{"formula": "CuTiS2", "sg": "No. 164", "xc": "DFT-PBE", "volume [Å³ per atom]": 15}
{"formula": "antiperovskite Fe3RhN", "sg": "Pm-3m", "case": "-1% biaxial strain in the (001) plane", "xc": "DFT-r2SCAN", "density of states within about 0.2 eV of the Fermi level [states/eV per atom]": 0.628, "spin polarisation near the Fermi level [%]": -75.81, "largest spin moment on one atom [μB]": 2.937}
{"formula": "CaCu2Ge2", "sg": "No. 139", "xc": "DFT-PBE", "density of states within about 0.2 eV of the Fermi level [states/eV per atom]": 0.319}
{"formula": "Au2In", "sg": "No. 139", "xc": "DFT-PBEsol", "bulk modulus [GPa]": 115}
{"formula": "Sr3Nb2S7", "sg": "No. 12", "case": "pressurized to 2 GPa", "xc": "PET-MAD-S 1.6 (machine-learned potential)", "volume [Å³ per atom]": 23}
{"formula": "WMo", "sg": "R3", "case": "-2.4% biaxial strain in the (10-10) plane", "xc": "MACE-MPA-0 (machine-learned potential)", "volume [Å³ per atom]": 16}
{"formula": "MoVS4", "sg": "No. 187", "case": "under biaxial strain of +1% in the (0001) plane", "xc": "PBE+D3(BJ)", "strain normal to the (0001) plane [%]": -0.350}
{"formula": "PbCaO2", "sg": "No. 187", "xc": "MACE-MPA-0 (machine-learned potential)", "remark": "without LO-TO splitting", "highest zone-center phonon [cm⁻¹]": 412}